With TASK on r2SCAN+rVV10 geometries, we obtain for a wurtzite Al0.67Sc0.33N(0001) film sandwiched between Ti-terminated TiN(111) electrodes under short-circuit conditions (8 cation planes thick, ordered alloy with zigzag chains of the rarer cation, rock-salt TiN strained to fit the film, abrupt single-domain model, with Mo in place of the metal of the electrode's first plane at its top interface) (remark: not checked against measurements; the electrode is strained by up to 5.6%; an electrode reconstructed; such voltages were far off in lab checks, mostly with the wrong sign) a built-in voltage (top electron barrier minus bottom, at zero displacement field) of 0.14 V.